orthorhombic SnGeSi (space group Imm2, no. 44), -1.6% biaxial strain in the (100) plane / r2SCAN meta-GGA / density of states within about 0.2 eV of the Fermi level: 0.038 states/eV per atom / energy relative to the unstrained cell: 6.624 meV/atom / mean in-plane stress, positive in tension: -2.562 GPa
orthorhombic VTaN$_{2}$ (space group Pmm2, no. 25) / PW91 / theoretical band gap: 0.00 eV
GeSi13 (space group R3m), +1.2% biaxial strain in the (0001) plane / Tersoff (force field) / energy relative to the unstrained cell: 3.775 meV/atom / mean in-plane stress, positive in tension: 2.460 GPa
delta-GaSe, +2.4% biaxial strain in the (0001) plane / PBE+D3(BJ) / strain normal to the (0001) plane: -1.413 %
orthorhombic MoZrPCl (space group Pmm2, no. 25) / DFT-LDA / theoretical band gap: 0.00 eV
Hf3TiNb2N6 (space group P-3m1), +1.5% biaxial strain in the (0001) plane / PET-OMat-S (machine-learned potential) / volume: 11.3 Å³/atom
hexagonal SbIn$_{2}$Bi$_{3}$ (space group P$\bar{6}$m2, no. 187) / DFT (PBE) / volume: 32.4 Å³/atom
monoclinic ordered NiGe$_{0.5}$Si$_{0.5}$ (space group P2$_{1}$/m, no. 11) / DFT (PBEsol) / volume: 12.7 Å³/atom
tetragonal NbHfGe$_{2}$O$_{8}$ (space group P$\bar{4}$m2, no. 115), at 4.5 GPa / DFT-LDA / theoretical band gap: 0.00 eV
PbHg4S5 (space group Imm2), -2% biaxial strain in the (100) plane / PBE+D3 / electron effective mass: 0.53 m_e
rhombohedral TiFe$_{2}$PbO$_{6}$ (space group R3, no. 146) / SevenNet-l3i5 (machine-learned potential) / volume: 12.0 Å³/atom
monoclinic SnSrS$_{2}$ (space group P2$_{1}$/c, no. 14) / DFT (PBE) / hole mass (harmonic mean over directions): 0.221 m_e
trigonal Ge$_{2}$SbAlTe$_{5}$ (space group P3m1, no. 156), at 6 GPa / rVV10 / volume: 26.7 Å³/atom
cubic InTi$_{3}$N$_{4}$ (space group Pm$\bar{3}$m, no. 221) / DFT (PBE) / formation energy: -0.95 eV/atom
tetragonal NiNa$_{2}$Cl$_{4}$ (space group I4$_{1}$/amd, no. 141), +1.5% biaxial strain in the (001) plane / DFT (PBEsol) (remark: doubtful: the average over energy may be far from the value at the Fermi level itself, and can even change the other way) / density of states within about 0.4 eV of the Fermi level: 0.512 states/eV per atom
hexagonal HgKSb (space group P6$_{3}$/mmc, no. 194) / DFT-LDA / lowest optical phonon at the zone centre (negative if imaginary): -31.87 cm⁻¹